DFT results

Cs2Rb2WSeO6 (P3)
functional: HSE06 hybrid DFT
remark: doubtful: it includes the strain energy of another functional's geometry
ΔE_mix vs. P3 Cs4WSeO6 and P3 Rb4WSeO6: 6.485 meV atom⁻¹